{"compound": "Al", "space_group": "P6₃/mmc, hexagonal", "method": "r2SCAN meta-GGA", "hyperbolic window width ΔE [eV]": 0.00, "CIE 1976 a,b chroma": 1, "lightness L*": 96, "CIELAB a*": 0.00, "b*": 1, "minimum plasma energy over polarizations [eV]": 10.26}
{"compound": "Ag3Ga2Al4", "space_group": "P-3m1", "method": "r2SCAN meta-GGA", "volumetric mass density [g/cc]": 6.35, "energy relative to the most stable decomposition products [meV/atom]": 26, "cohesive energy [eV/atom]": 3.19, "density of states at the Fermi level [per eV per atom]": 0.23}
{"compound": "La₃Rh₆Ir₃SiB₅", "space_group": "P-62m, hexagonal", "method": "r2SCAN meta-GGA", "volumetric mass density [g/cc]": 10.91, "energy relative to the most stable decomposition products [meV/atom]": 99, "cohesive energy [eV/atom]": 6.36, "density of states at the Fermi level [per eV per atom]": 0.36}
{"compound": "SrCdO₂", "space_group": "I4₁/amd, tetragonal", "method": "r2SCAN meta-GGA", "elastic shear modulus [GPa]": 55, "modulus of elasticity in tension [GPa]": 142}
{"compound": "HfNb₅Mo₆", "space_group": "P-3m1, trigonal", "method": "phonons alone in r2SCAN, at 300 K", "r2SCAN electron mean free path at 300 K [nm]": 9.5}
{"compound": "Na₂GaAlSn₄ (120) surface", "space_group": "P2₁, monoclinic", "method": "r2SCAN meta-GGA", "remark": "may be polar", "γ_surf [J m⁻²]": 0.59}
{"compound": "Sn₄PS₂Cl (111) surface", "space_group": "C2, monoclinic", "method": "r2SCAN+rVV10", "γ_surf [J m⁻²]": 0.35}
{"compound": "BaLa₂ZnTe₅", "space_group": "I4/mcm, tetragonal", "method": "HSE06 hybrid DFT", "calculated smallest direct gap [eV]": 0.80}
{"compound": "ZrPd₂", "space_group": "I4/mmm, tetragonal", "method": "r2SCAN meta-GGA", "transport spin polarisation Pt (negative for minority spin) [%]": 0.00, "ωp,min over all directions [eV]": 3.53, "plasma frequency maximized over polarization directions [eV]": 4.81, "ρλ [10⁻¹⁶ Ω m²]": 13.0, "product of bulk resistivity and mean free path along the most favourable axis [10⁻¹⁶ Ω m²]": 10.8, "resistivity–mean free path product along the least favorable axis [10⁻¹⁶ Ω m²]": 21.8}
{"compound": "BaAg₂SnTe₄", "space_group": "I-42m, tetragonal", "method": "r2SCAN+rVV10", "heat of formation [eV/atom]": -0.62}
{"compound": "SrThV₂O₆", "space_group": "Pmc2₁, orthorhombic", "system": "temperature: 300", "method": "Boltzmann equation in PET-OMat, on a structure that the potential relaxed and DFT didn't", "mean LTC at 300 K (phonon Boltzmann equation, machine-learned force field) [W m⁻¹ K⁻¹]": 4.01, "maximum directional lattice thermal conductivity κ_lat at T = 300 K (BTE with MLIP force constants) [W m⁻¹ K⁻¹]": 4.71, "lowest principal lattice thermal conductivity (LTC) at 300 K from a phonon BTE calculation with a machine learning potential (MLP) [W m⁻¹ K⁻¹]": 3.31, "ratio of maximum to minimum directional lattice thermal conductivity at 300 K from the Boltzmann transport equation with a machine learning interatomic potential": 1.42, "mean lattice contribution to the thermal conductivity at 300 K with all elements monoisotopic (Boltzmann equation, machine-learnt potential) [W m⁻¹ K⁻¹]": 4.01, "mean frequency-normalised phonon linewidth at 300 K from MLIP-based Boltzmann transport [%]": 2.82}
{"compound": "bixbyite Tm₂O₃", "system": "wavelength: 213, thickness: 1200, diameter: 40, bias: 3, gap: HSE06, bands: semilocal", "method": "a photodiode's simulation (drift-diffusion, with HSE06's gap and AMSET on r2SCAN's bands)", "photodiode f_3dB [GHz]": 11.91, "photodiode quantum efficiency (QE) at 213 nm [%]": 98, "product of 3 dB bandwidth and QE [GHz]": 11.65, "J_sat [A/cm²]": 2984.2}
{"compound": "CaB₂O₄", "space_group": "Pbcn, orthorhombic", "system": "temperature: 300", "method": "Boltzmann equation in r2SCAN", "direction-averaged lattice contribution to the thermal conductivity at 300 K from Boltzmann transport theory at the r2SCAN level [W m⁻¹ K⁻¹]": 4.29, "lowest directional κL at 300 K (r2SCAN) [W m⁻¹ K⁻¹]": 2.12, "r2SCAN anisotropy ratio (max/min) of the lattice thermal conductivity κL at 300 K": 3.9, "mode-averaged phonon linewidth normalized by frequency at 300 K with the r2SCAN meta-GGA [%]": 3.7, "proportion of κL due to wave-like phonon tunnelling at 300 K (Boltzmann equation, r2SCAN) [%]": 11.05}
{"compound": "BaB3N3F2", "space_group": "P-3", "system": "start: r²SCAN", "method": "GW (G0W0 from r2SCAN)", "calculated bandgap [eV]": 6.71}
{"compound": "Sc₂SbTe", "space_group": "P6₃/mmc, hexagonal", "system": "spin-orbit: if heavy", "method": "the Boltzmann equation for a metal (on r2SCAN's electron-phonon coupling, with PBEsol's spin-orbit correction)", "resistivity due to electron-phonon scattering at 300 K [μΩ cm]": 34.37, "minimum over directions of the phonon-limited resistivity ρ at 300 K (r2SCAN, with SOC correction if any) [μΩ cm]": 27.13, "maximum-to-minimum directional resistivity ratio from r2SCAN with any spin-orbit coupling correction": 2.71, "electron MFP at 300 K (r²SCAN, incl. SOC correction if any) [nm]": 6.1, "electron transport relaxation time τtr at 300 K (Drude model, r2SCAN, incl. any SOC correction) [fs]": 14.1, "300 K resistivity of 8-nm-wide square nanowires from r2SCAN, corrected for spin-orbit interaction where applicable [μΩ cm]": 41.7}
{"compound": "NaAlO₂", "space_group": "I-42d, tetragonal", "method": "r2SCAN, of the electrons alone, at long wavelengths", "optical birefringence": 0.026, "index of refraction (n)": 1.588, "experiment": "NaAlO2 (Pna21): refractive index 1.566 (at 589 nm)"}